First-principles data

According to r²SCAN+rVV10, wurtzite AlN co-doped with Mg (8.33% of cation sites) and Hf (8.33% of cation sites) ((0001) epitaxial film, +2% biaxial strain, alloy modeled by one Al40Mg4Hf4N48 SQS) (remark: the same calculation in HSE06 missed its lab check) has a calculated electronic band gap (counting any defect levels) of 3.1 eV.

At the HSE06 on r²SCAN+rVV10 geometries level, tetragonal (P42/nmc) ZrO2 with Ba on 6.25% of the cation sites and compensating vacancies on 3.12% of the O sites (clamped to the polar phase's (001) plane at 0% biaxial strain, in its own lowest orientation, one quasi-random Zr30Ba2O62 cell) (remark: not checked against measurements; the tetragonal cell is distorted, and is tetragonal only on average) shows a calculated electronic band gap (counting any defect levels) of 5.2 eV.

At the PBEsol level, Mg-doped m-ZrO2 (P21/c), 3.12 cat% Mg, with 1.56% compensating O vacancies (εxx = εyy = -1% referred to the polar phase's (001) plane, this phase's own lowest-energy orientation, one SQS realization, Zr31MgO63) (remark: not checked against measurements) shows a calculated electronic band gap (counting any defect levels) of 3.7 eV.

According to HSE06 on r²SCAN+rVV10 geometries, a vertical heterostructure of bottom WS2 (AbA), middle MoS2 (BcB) and top WS2 (CbC) monolayers (stacking listed bottom to top, anions in uppercase, layers strained to a common in-plane lattice constant) (remark: not checked against measurements) has a calculated electronic band gap of 1.5 eV.